First-principles data

RhPdGe2 (rhodium palladium germanide) (Pmn21, #31)
functional: r2SCAN
unscreened plasma frequency: 3.71 eV
√⟨v_F²⟩: 5.01 ×10⁵ m/s
interconnect figure of merit ρλ: 20.5 ×10⁻¹⁶ Ω m²
minimum plasma frequency: 2.97 eV
maximum plasma energy ħω_p: 4.83 eV
ρ_0λ along the best axis: 14.7 ×10⁻¹⁶ Ω m²

intermetallic MgRhPt6 (P4/mmm, #123)
functional: r2SCAN
unscreened plasma frequency: 5.55 eV
√⟨v_F²⟩: 3.92 ×10⁵ m/s
interconnect figure of merit ρλ: 7.42 ×10⁻¹⁶ Ω m²
minimum plasma frequency: 5.45 eV
maximum plasma energy ħω_p: 5.60 eV
ρ_0λ along the best axis: 7.10 ×10⁻¹⁶ Ω m²